Simulation summary

Crystal, Case, Functional, Remark, Core-level Ga 2p3/2 binding-energy shift (relative to the substrate's own line) [eV], Initial-state part of the Ga 2p3/2 shift (relative to the substrate's own line) [eV], Final-state (screening) part of the Ga 2p3/2 shift (relative to the substrate's own line) [eV]
amorphous InGaZnO₄ with a surface OH density of 6.9 nm⁻², "surface Ga atom (bonded to 4 O, and to N of the adsorbate; 0.9 Å below the adsorbate-free surface's top heavy atom) beside intact adsorbed SiH(NMe2)3, θ = 0.86 nm⁻²", r2SCAN ΔSCF on r2SCAN+rVV10 geometries, "its lab check passed, but had no case like this; one small patch, and a learned potential made the glass; the surface is metastable, as it has a lower form; at best metastable, as a reacted form is lower", 0.18, -0.08, 0.26